| crystal | symmetry | theory | net magnetic moment [μB/atom] |
|---|---|---|---|
| WSb2Se5 | P21/c, no. 14 | r2SCAN+rVV10 | 0.00 |
| Re4Os5B | P-6m2, no. 187 | r2SCAN | 0.00 |